DFT results

Task: estimate the the study of doping limits (r²SCAN, against HSE06's band edges) result for CsTlGa2S4 (C2/c).
Answer: E_CBM − E_pin for n-type doping 0.94 eV

Task: estimate the the study of doping limits (r²SCAN, against HSE06's band edges) result for La3ScO6 (R-3).
Answer: E_CBM − E_pin for n-type doping 0.26 eV and p-type dopability limit above the valence band edge 0.89 eV